Formula  Symmetry  System  Functional  Remark  Result
Nb₂Ta₂VAl  C2/m  -  PET-MAD-S 1.6 (machine-learned potential)  -  B_0 159 GPa
Ti₄GaC₂  Cmcm  Ga_Ti⁰ defect (14-fold site), 42-atom supercell, referenced to the pure elements  DFT-HSE06  doubtful: it includes the strain energy of another functional's geometry  E_f 1.95 eV
Co₂Pt₃Cu  P4/mmm  (101) face, 10.4 Å thin film  HSE12  -  vacuum work function 4.52 eV
Ir₃Ni  Pmmm  (110) face, 6.5 Å thin film  DFT-PBEsol  -  vacuum work function 5.43 eV
FeCo₃N  R3̄m  -  DFT-r2SCAN  -  net magnetic moment μ 1.60 Bohr magnetons per atom
FePt₄  I4/m  -  MACE-MPA-0 (machine-learned potential)  -  B_0 242 GPa
CuAuInAlTe₄  I4̄  -  r2SCAN+SOC  -  V/N 30.1 A^3/atom
Y₂GeAs  Cmcm  -  DFT-PBEsol  -  heat of formation -1.26 eV per atom
ordered In₂S₁.₅Se₁.₅  C2  (100) face, 4.9 Å thin film  HSEsol  -  ionization potential (IP) 6.58 eV
Sr5N2Se2  C2/m  -  MACE-MPA-0 (machine-learned potential)  -  heat of formation -1.15 eV per atom
Y3Pd2Ga  P4/mmm  -  HISS  -  V/N 22.1 A^3/atom
RbCaSb  P4/nmm  -  DFT-r2SCAN  -  V/N 41.1 A^3/atom